Calculated properties

Task: estimate the GGA-PBEsol result for aluminum gallium oxide (AlGaO₃) [Cm, no. 8] (periodic 1/1 multilayer).
Answer: mean interatomic distance between aluminum and its 4 nearest neighbouring atoms 1.769 Å and mean interatomic distance between gallium and its 4 nearest neighbouring atoms 1.851 Å

Task: estimate the GGA-PBE result for AlInN2 [Cm].
Answer: mean interatomic distance between aluminum and its 4 nearest neighbouring atoms 1.946 Å